Formula & Space group & System & Functional & Remark & Result \\
\hline
cubic rhodium aluminide & #221 & Pd dissolved, Δμ$_i$ ≤ 0 and vacancy E$_f$ ≥ 0 as the only bounds on the rich limits, no limits from other compounds & DFT-r2SCAN & this method missed its lab check; may not be converged with the cell's size; this route is in doubt & equilibrium activation energy of diffusion by Al vacancies, from its most stable site (Rh-rich) 3.32 eV; equilibrium activation energy of diffusion by Al vacancies, from its most stable site (Al-rich) 7.91 eV \\
cubic purple gold & #225 & Mo dissolved, Δμ$_i$ ≤ 0 and vacancy E$_f$ ≥ 0 as the only bounds on the rich limits, no limits from other compounds & optB86b-vdW on r2SCAN geometries & the same calculation in r2SCAN missed its lab check; a moment differs between the k-meshes; may not be converged with the cell's size; this route is in doubt & equilibrium activation energy of diffusion by Al vacancies, from its most stable site (Au-rich) 2.19 eV; equilibrium activation energy of diffusion by Al vacancies, from its most stable site (Al-rich) 4.00 eV \\